Simulation summary

An O atom (bonded to 1 In, 1 Ga and 1 Zn; 3.18 Å from the defect) at an O vacancy (charge +2; the missing O was bonded to 3 In and 1 Zn; nearest metals In at 2.2 Å, In at 2.3 Å, In at 2.6 Å, Zn at 2.7 Å and Ga at 3.1 Å) in a-InGaZnO<sub>4</sub> (cooling rate 3 K/ps) was studied in HSE06 on r2SCAN geometries (remark: such values missed their lab check; a learned potential made the glass), where its electric quadrupole coupling constant C_Q of the O-17 nucleus equals 4.53 MHz. Within DD-PBE0, an O-O dimer formed by self-trapped holes (peroxide, defect charge +2) in an amorphous oxide with cation ratio In:Ga:Zn = 1:4:1 (averaged over sites at the valence band maximum) (remark: a learned potential made the glass; not checked against measurements, and a related check on crystals missed) is found to have an E<sub>c</sub> − ε(2+/0) of 2.54 eV and an ε(2+/0) − E<sub>v</sub> of 1.54 eV.